First-principles data

With rev-vdW-DF2, we obtain for the splitting of surface-bound SiH2I2 into adsorbed SiH2I and one iodine adatom on the silicon-terminated (112) face of tetragonal MoSi2 precovered with 12.1 oxygen atoms per square nanometer (simulation cell of 1.24 nm² in the surface plane) (remark: this method missed its lab check on clean surfaces' barriers; the surface itself rearranges; the layer has a lower arrangement that the search missed; the barrier may be too high, as the path starts above the reactants' lowest state; the layer rearranges into a higher form than its reference, and a lower one may exist; may include a further rebuilding of the surface) an activation barrier from the adsorbed reactant of 3.54 eV and a reverse activation barrier from the separately adsorbed products of 3.78 eV.

Calculations on a short-circuited Ru(0001)/Hf0.5Zr0.5O2(111)/Ru(0001) capacitor with a polar Pca2_1 film (6 cation planes thick, ordered alloy, hcp Ru strained to fit the film, abrupt single-domain model, polarization counted from cubic fluorite, with 1/4 O added for each outermost cation at its top interface, polarized away from the top interface, at the interface that the polarization points away from) with r2SCAN+rVV10 (remark: not checked against measurements) yield an areal density of contacts from the film's Zr to the electrode's Ru of 11.0 per nm², a shortest length of contacts from the film's Zr to the electrode's Ru of 3.19 Å and a mean length of contacts from the film's Zr to the electrode's Ru of 3.40 Å.

Calculations on interstitial O in amorphous In-Ga-Zn oxide (In:Ga:Zn = 2:1:1) (at a site where it rests at charge 0 as a peroxide ion, with O bonded to Zn at 2.09 Å, Zn at 2.13 Å, In at 2.36 Å, and O bonded to Ga at 1.95 Å, Zn at 2.08 Å, In at 2.36 Å) with HISS (remark: a learned potential made the glass; not checked against measurements, and a related check on crystals missed; a single hole may be bound too weakly; one site in one model; includes a lasting rearrangement of the glass) yield a transition level below conduction band (0/-1) of 0.65 eV, a transition level below conduction band (-1/-2) of 2.12 eV, a transition level above valence band (0/-1) of 2.71 eV and a transition level above valence band (-1/-2) of 1.24 eV.

With ωB97M-V without VV10//ωB97X-D3(BJ), we obtain for gaseous Si(NCO)4 (name: tetrakis(isocyanato)silane) a dipole moment of 0.06 D.

With HSE06 ΔSCF on r2SCAN+rVV10 geometries, we obtain for a C atom (in C5H13AlO; bonded to 3 H and C; one of 2 alike) of reacted AlMe2(OiPr) (inserted into a surface Ge-Si bond) on H-terminated Si0.5Ge0.5(100)-(2×1) (one H per dimer atom) (adsorbate coverage of 0.82 per nm²) (remark: not checked against measurements; one random arrangement of the alloy; other products may be lower) a core-level C 1s binding-energy shift (relative to C bonded to 3 H and C in gaseous AlMe2(OiPr)) of -0.37 eV.

Calculations on bis(cyclopentadienyl)cobalt adsorbed on a full inhibitor layer of acetic acid (bound by AcOH → C2H3O2* + ½ H2; 6.7 per nm²) on clean (111) facet of Cu (lateral cell area: 1.48 nm²) with transition-state theory on rev-vdW-DF2//r2SCAN+rVV10 (remark: not checked against measurements; with estimated vibrations) yield a log10 of the rate constant of molecular desorption in s⁻¹ (150 °C) of 12.5.

With r2SCAN+rVV10, we obtain for the etch step (*O)2(*SiH)SiH + H(g) → (*O)(*SiH)SiH• + *OH (H• breaking the Si-O back bond, from the O side; O inserted in two of its back bonds) on Si(100)-(2×1), with one H on each dimer atom (1.18 nm² cell) a change in the cell's outward dipole (after the step, with any gaseous product gone, from the surface before the step) of 0.01 e Å.

With ωB97X-D3(BJ), we obtain for gaseous Si(O)(OSiH3)3 a dipole moment of 1.33 D.